DFT results

- Mg4TiSiO8 (space group F-43m): GGA-PBEsol orientationally averaged effective hole mass (harmonic average) 2.143 m₀, Voigt–Reuss–Hill shear modulus 94.36 GPa, aggregate Young's modulus Y (VRH) 239.0 GPa, single-crystal elastic constant C11 281.3 GPa, single-crystal elastic constant C12 115.4 GPa
- CdGeSi2O7 (space group C2, monoclinic): revPBE (remark: doubtful) orientationally averaged effective hole mass (harmonic average) 2.801 m₀
- InBN2 (space group P3m1, trigonal): rSCAN orientationally averaged effective hole mass (harmonic average) 0.428 m₀
- BaSrZr2O6 (space group Imm2, orthorhombic): GGA-PBE (remark: doubtful) orientationally averaged effective hole mass (harmonic average) 2.422 m₀
- HgCd3S3Se (space group P3m1): LDA (VWN) (remark: doubtful: the gap is so narrow that the bands may be inverted) orientationally averaged effective hole mass (harmonic average) 0.104 m₀
- rock-salt rubidium bromide, +1.5% (110) biaxial strain: GGA-PBEsol orientationally averaged effective hole mass (harmonic average) 1.417 m₀, elastic strain energy 0.517 meV per atom, average in-plane normal stress (+ tensile, − compressive) 0.355 GPa
- AlBNAs (space group P3m1, trigonal): LAK orientationally averaged effective hole mass (harmonic average) 0.310 m₀
- Ga2TeSe (space group P-6m2, hexagonal): GLLB-SC orientationally averaged effective hole mass (harmonic average) 0.136 m₀
- BeBrCl (space group Ima2, orthorhombic), ε_[001] = -1%, uniaxial: r2SCAN+D3(BJ) (remark: doubtful) orientationally averaged effective hole mass (harmonic average) 3.357 m₀
- Ba2Bi2O5 (space group P21/c, monoclinic), +2.4% biaxial (001) strain at constant perpendicular cell length: BLYP orientationally averaged effective hole mass (harmonic average) 1.578 m₀
- NaBiS2 (sodium bismuth sulfide) (space group R-3m, rhombohedral), -0.8% (0001) biaxial strain: PW91 (remark: doubtful) orientationally averaged effective hole mass (harmonic average) 1.241 m₀
- ZnV2O6 (zinc metavanadate) (space group C2/m, monoclinic): GGA-PBE (remark: doubtful) orientationally averaged effective hole mass (harmonic average) 2.523 m₀
- AlBN2 (space group Pmm2), at 1.5 GPa: LDA (remark: doubtful) orientationally averaged effective hole mass (harmonic average) 1.082 m₀
- LiNbO2 (lithium niobite) (space group P63/mmc, hexagonal), pressurized to 4.5 GPa: GGA-PBE orientationally averaged effective hole mass (harmonic average) 0.648 m₀
- Cu2Cd3P10 (space group R3m): GGA-PBEsol orientationally averaged effective hole mass (harmonic average) 0.312 m₀
- γ-silicon nitride (space group Fd-3m, cubic), pressurized to 4 GPa: PBE+D4 (remark: doubtful) orientationally averaged effective hole mass (harmonic average) 0.774 m₀